Computed values

Task: estimate the rev-vdW-DF2 result for C on Se's site in free-standing monolayer PdSe2 (pentagonal) (remark: a lower bound, as the guest's own compounds aren't counted; not checked against measurements).
Answer: formation energy when neutral (Se-rich, with C from graphite) 3.07 eV and formation energy when neutral (Pd-rich, with C from graphite) 2.88 eV

Task: estimate the r²SCAN result for Cu on Y's site in cubic Y2O3 [Ia-3] (in its lowest form at each charge) (remark: the supercell may bias an open shell's anisotropy; not checked against measurements).
Answer: lowest principal value of the elastic dipole (positive if it expands the crystal) (charge 0) -12.5 eV, middle principal value of the elastic dipole (positive if it expands the crystal) (charge 0) -12.5 eV and highest principal value of the elastic dipole (positive if it expands the crystal) (charge 0) -9.2 eV

Q: What does ωB97X-D3(BJ) give for gaseous MoCp2H2⁺ (doublet, cation of: bis(cyclopentadienyl)dihydridomolybdenum)?
A: The zero-point energy is 5.133 eV.

Q: What does PBEsol + Boltzmann transport with a constant mean free path give for fcc Cu (geometry optimized at the r²SCAN level) (remark: the same calculation in r2SCAN missed its lab check)?
A: The ordinary weak-field Hall coefficient at 295 K (negative if electron-like) is -0.358 ×10⁻¹⁰ m³/C.

Task: estimate the HSE06 on r2SCAN geometries result for an In atom (bonded to 6 O; 3.83 Å from the defect) at interstitial H (charge -1; as H on metal; nearest metals In at 1.9 Å, In at 2.0 Å, Zn at 3.1 Å, Zn at 3.3 Å and Zn at 3.5 Å) in amorphous In-Ga-Zn-O (In:Ga:Zn = 2:1:2) (remark: such values missed their lab check, which had only other elements; a learned potential made the glass; usually not the lowest form at this charge; includes a lasting rearrangement of the glass).
Answer: quadrupole coupling C_Q of ¹¹⁵In 326 MHz

Q: What does PBEsol + Boltzmann transport with a constant mean free path give for LiMgAuSn [F4̄3m] (geometry optimized at the r²SCAN level) (remark: the same calculation in r2SCAN missed its lab check; the lattice has imaginary phonons at 295 K in one or more functionals)?
A: The ordinary weak-field Hall coefficient at 295 K (negative if electron-like) is 1.64 ×10⁻¹⁰ m³/C.

Task: estimate the ωB97M-V//ωB97X-D3(BJ) result for the gas-phase dissociation GeH2Et2 → GeHEt2 + H (remark: not checked against measurements).
Answer: bond dissociation energy at 0 K 3.58 eV

Task: estimate the LAK on r2SCAN geometries result for a Ga atom (neighbours O at 1.79, 1.86 and 1.86 Å; nearest metal Zn at 2.55 Å; 1.63 Å from the defect) with the most spin in its sphere at an O vacancy (charge +1; the missing O was bonded to 1 Ga and 2 Zn; nearest metals Ga at 1.6 Å, Zn at 1.7 Å, Zn at 2.6 Å, Ga at 3.0 Å and Zn at 3.7 Å) in amorphous In-Ga-Zn-O (In:Ga:Zn = 1:3:6) (remark: a learned potential made the glass; this form is never the stable one in HSE06).
Answer: net s spin on the atom (in its PAW sphere) 0.052 electrons, net p spin on the atom (in its PAW sphere) 0.095 electrons and net d spin on the atom (in its PAW sphere) 0.014 electrons